DFT results

the second transition state in the aqueous cleavage of the Sn-N bond of SnF3-NHSn(OH)3 (a cluster model of the oxidised surface of a nitride of Sn) by HF2⁻, 3 further explicit waters, etchant at 1 mol/L, a path on which the metal first binds the new group; at this point: Sn-F forms, Sn-O breaks and H transfer
functional: ωB97M-V/SMD//B3LYP-D4
Wiberg index of the scissile Sn–N bond to the leaving group: 0.53
intrinsic atomic orbital partial charge on the central tin atom: 2.06 e
intrinsic atomic orbital (IAO) charge of the departing nitrogen: -0.93 e
forming-bond Sn–F Wiberg index: 0.17